Ta3TiB4 in #38; r²SCAN; cell volume per atom 11 Å3/atom
Th2LaSbO4 in #123; r²SCAN; cell volume per atom 19 Å3/atom
Ga2NiNd in #65; r²SCAN; density ρ 7.53 g/cm³; energy relative to competing phases -21 meV atom⁻¹; N(E_F) 0.55 per eV per atom
(Nb, O) co-doped MoS2–5% WS2 (10^20.6 cm⁻³ Nb, 10^16.3 cm⁻³ O) annealed at 675 °C after growth at 1100 °C in 10^−4 bar of hydrogen at anion share 0.75; r2SCAN (remark: hydrogen from H2 or its compound with the anion, whichever gives it the lower chemical potential); log₁₀ of the hole density in cm⁻³ 20.60; solid solubility as log10(atoms/cm³) 20.85; supersaturation in energy terms -0.187 eV
MgNaAs in #129; HSE06; computed bandgap 1.8 eV
Ca26CrS27 in I4/mmm; r²SCAN; density ρ 2.64 g/cm³; energy relative to competing phases 15 meV atom⁻¹; energy of cohesion 4.93 eV/atom
Li3SO4Cl in #129, ion: Li, by: vacancy; the learned potential PET-MAD (on structures that it relaxed and DFT didn't); lithium vacancy migration energy E_m (machine-learning interatomic potential) 0.13 eV; Li vacancy migration barrier for 3D diffusion (machine-learning potential) 0.33 eV
IrInSn in F-43m, (111) surface; r²SCAN; r2SCAN H2O(g) dissociative chemisorption barrier 0.33 eV; ΔE‡_diss(H2O*, r²SCAN) 0.69 eV; transition-state energy E_TS for dissociative adsorption of H2O (r²SCAN) 0.33 eV; adsorption energy of the undissociated H2O molecule with the r²SCAN meta-GGA -0.36 eV; H2O dissociated-state energy with the fragments next to each other (r2SCAN meta-GGA) -0.19 eV
Al2O3: α-Al2O3 with 1 Al and 1 H added, in charge state +2, structure 061ae0; PBEsol; energy difference ΔE with respect to the starting configuration 0.38 eV
PrYCo2I in P-6m2; PBEsol (remark: 4f moments left out; the magnetic order is undecided); net spin moment 0.0 μ_B/atom
SrSbF5 in #57; HSE06; computed bandgap 6.2 eV
TiN on 1.2 nm HfO2 and 0.4 nm SiO2, oxygen plane with 2 C and 1 N; PBEsol; interfacial work of separation 8.67 J m-2